Simulation summary

| Crystal | Space group | System | Theory | Result |
|---|---|---|---|---|
| ScOsSi | P-62m, #189 | (11-21) face | learned potential, on a structure that it relaxed and DFT didn't | E_ads(N) (MLIP relaxation and energy) -1.26 eV |
| ErZrOs2 | P4/mmm, #123 | (001) face | PET-MAD, on a structure that it relaxed and DFT didn't | E_ads(N) (MLIP relaxation and energy) -1.16 eV |
| WIr2 | Cm, #8 | (001) face | learned potential, on a structure that it relaxed and DFT didn't | E_ads(N) (MLIP relaxation and energy) -0.27 eV; E_ads(O) (MLIP relaxation and energy) -0.14 eV; E_ads(N) − E_ads(O) (MLIP relaxation and energies) -0.13 eV |